| crystal | space group | system | theory | magnetic moment [Bohr magnetons per atom] |
|---|---|---|---|---|
| orthorhombic Pb3ZrTiRuO9 | Amm2, no. 38 | under biaxial strain of +2.4% in the (100) plane, other dimensions fixed | WC | 0.13 |